Computed values

ordered Hg0.5Cd0.5Br (space group R-3m) | HSE | calculated energy band gap 2.1 eV
La2Ni3RhSi4 (space group P-4m2) | r²SCAN (remark: metallic, and in good metals electrons carry most of the heat) | B/G 1.91 | longitudinal acoustic velocity 5.77 km s⁻¹ | transverse wave speed c_T 3.21 km s⁻¹ | average speed of sound 3.57 km s⁻¹ | Debye characteristic temperature 419 K | minimum phonon thermal conductivity 1.1 W/mK
HoMg2Cu9 (space group P63/mmc) | r²SCAN | volume-specific absorption cross-section σ_abs/V of a small sphere in H₂O (400–700 nm) 23 μm²/μm³ | volume-specific absorption cross-section σ_abs/V of a small sphere in H₂O (700–1350 nm) 2.0 μm²/μm³
TlNiCrCl6 (space group P312) | r²SCAN+U+rVV10 | m* of holes parallel to the (001) plane 2.3 m₀ | hole eff. mass (c direction) 0.84 m₀
Y2MoCoSi2C (space group Cm) | r²SCAN | plasma energy ħω_p 2.46 eV | root-mean-square Fermi velocity 2.48 ×10⁵ m/s | ρλ 21.3 ×10⁻¹⁶ Ω m² | minimum plasma frequency 2.30 eV | largest principal plasma frequency 2.58 eV | product of resistivity and electron mean free path along the most favourable axis 19.9 ×10⁻¹⁶ Ω m²
PtRhSbO6 (space group P-31c) | r²SCAN | ⟨q_Bader⟩(Pt) 1.64 e | ⟨q_Bader⟩(Rh) 1.51 e | ⟨q_Bader⟩(Sb) 3.04 e | ⟨q_Bader⟩(O) -1.03 e
Ni2PdZn8 (space group C2/m) | r²SCAN | Ni-site V_zz 1.21 ×10²¹ V/m² | quadrupole asymmetry parameter for nickel 0.93 | size of the Ni NMR quadrupolar coupling C_Q 4.76 MHz | highest Ni NQR frequency 2.70 MHz | Pd-site V_zz -2.16 ×10²¹ V/m² | quadrupole asymmetry parameter for palladium 0.31
MgGaAlO4 (space group P4122) | r²SCAN | ⟨q_Bader⟩(Mg) 1.75 e | ⟨q_Bader⟩(Ga) 2.00 e | ⟨q_Bader⟩(Al) 2.56 e | ⟨q_Bader⟩(O) -1.58 e
molybdic anhydride (MoO3) (space group Pc) | r²SCAN+rVV10 (remark: elastically unstable) | ρ 4.76 g/cm³; vs experiment: MoO3 (molybdite, Pnma): density 4.72 g/cm³
Sr3LaMg4 (space group P4/mmm) | r²SCAN | μ_La 0.17 μ_B
LaIn2SnTe4 (space group P2/m) | r²SCAN+rVV10 | real part of the dielectric function at 633 nm 13 | ε_2 at 633 nm 19
NaLiCa2Cl6 (space group R3) | r²SCAN + SOC | E_g (r2SCAN+SOC) 6.52 eV
NbCrPt2 (space group P4/mmm) | r²SCAN | density of electronic states at ε_F 0.85 per eV per atom
TiPtP (space group P-62m) | r²SCAN | minimum Pt–P interatomic distance 2.32 Å | minimum Ti–P interatomic distance 2.50 Å
Ca2Ir2B (space group Immm) | r²SCAN | mean imaginary dielectric constant ε₂ due to interband transitions at wavelengths of 800 to 2500 nm 17
BaGdCuSe2S (space group Cmcm) | HSE | calculated energy band gap 1.8 eV
W2Mo5 (space group R-3m) | r²SCAN | ρλ product along the least favorable axis 7.88 ×10⁻¹⁶ Ω m²
Sr4ZrN4 (space group P-1) | r²SCAN | bulk modulus K 73 GPa
Cs3Ge2Br7 (space group I4/mmm) | r²SCAN+rVV10 | m* of holes parallel to the (001) plane 0.10 m₀
BaPbIn2Br6 (space group R3) | HSE | calculated energy band gap 2.8 eV
La2Ru3PtGe4 (space group P-4m2) | r²SCAN | interband part of Im ε(ω) at a photon energy of 0.5 eV 39 | interband part of Im ε(ω) at a photon energy of 0.75 eV 34 | interband part of Im ε(ω) at a photon energy of 1 eV 23 | interband part of Im ε(ω) at a photon energy of 1.25 eV 17 | interband part of Im ε(ω) at a photon energy of 1.5 eV 15 | interband part of Im ε(ω) at a photon energy of 2 eV 17
Pb5Bi2Te8 (space group P-3m1) | r²SCAN+rVV10 | Te 5s electron count per atom (filled states) 1.8 | band center ε_5s − E_VBM of occupied Te states -10.78 eV | Te 5p electron count per atom (filled states) 4.4 | band center ε_5p − E_VBM of occupied Te states -2.19 eV
NaLaBr4 (space group P2/c) | r²SCAN+rVV10 | Na-site V_zz -0.21 ×10²¹ V/m² | quadrupole asymmetry parameter for sodium 0.41 | size of the Na NMR quadrupolar coupling C_Q 0.531 MHz | highest Na NQR frequency 0.273 MHz | La-site V_zz -5.31 ×10²¹ V/m² | quadrupole asymmetry parameter for lanthanum 0.23
BaAg6P2 (space group P4/mmm) | r²SCAN | volume-specific absorption cross-section σ_abs/V of a small sphere in H₂O (400–700 nm) 20 μm²/μm³ | volume-specific absorption cross-section σ_abs/V of a small sphere in H₂O (700–1350 nm) 7.7 μm²/μm³
Y2Mg (space group P4/mmm) | r²SCAN | ⟨q_Bader⟩(Y) 0.58 e | ⟨q_Bader⟩(Mg) -0.99 e
La2Pt3Au4 (space group Fmmm) | r²SCAN | lanthanum 5d density of states at the Fermi energy per eV per lanthanum atom 0.62 | lanthanum 4f density of states at the Fermi energy per eV per lanthanum atom 0.063 | platinum 5d density of states at the Fermi energy per eV per platinum atom 0.25 | gold 5d density of states at the Fermi energy per eV per gold atom 0.060
ZrTi2Ni3PdAs4 (space group Pm) | r²SCAN | plasma energy ħω_p 0.99 eV | root-mean-square Fermi velocity 2.03 ×10⁵ m/s | ρλ 106 ×10⁻¹⁶ Ω m² | minimum plasma frequency 0.79 eV | largest principal plasma frequency 1.16 eV | product of resistivity and electron mean free path along the most favourable axis 75.5 ×10⁻¹⁶ Ω m²
Ni4ZnAl3 (space group P4/mmm) | r²SCAN | average volume of nickel atoms by Bader partitioning 16.3 Å3 | average volume of zinc atoms by Bader partitioning 11.4 Å3 | average volume of aluminum atoms by Bader partitioning 5.7 Å3
KAuI4 (space group P21/c) | r²SCAN+rVV10 | average volume of potassium atoms by Bader partitioning 22.5 Å3 | average volume of gold atoms by Bader partitioning 25.8 Å3 | average volume of iodine atoms by Bader partitioning 45.8 Å3
Au2HfAl (space group Fm-3m) | r²SCAN | volume 18 A^3/atom
Y2NiPt3In2 (space group P3m1) | r²SCAN | plasma energy ħω_p 4.47 eV | root-mean-square Fermi velocity 4.96 ×10⁵ m/s | ρλ 13.6 ×10⁻¹⁶ Ω m² | minimum plasma frequency 3.76 eV | largest principal plasma frequency 4.78 eV | product of resistivity and electron mean free path along the most favourable axis 11.8 ×10⁻¹⁶ Ω m²
ScZr3Co8 (space group R3m) | r²SCAN (remark: metallic, and in good metals electrons carry most of the heat) | B/G 2.13 | longitudinal acoustic velocity 5.72 km s⁻¹ | transverse wave speed c_T 3.08 km s⁻¹ | average speed of sound 3.44 km s⁻¹ | Debye characteristic temperature 426 K | minimum phonon thermal conductivity 1.1 W/mK